Computed values

When InAl2As2Sb (space group I-4m2) is calculated with r²SCANh, the calculated largest energy gap near the Fermi level is 1.610 eV and the calculated gap between the highest occupied and lowest unoccupied levels is 1.610 eV.
When a sheet of SnTeS4 is calculated with r²SCAN, the calculated largest energy gap near the Fermi level is 1.036 eV and the calculated gap between the highest occupied and lowest unoccupied levels is 1.036 eV.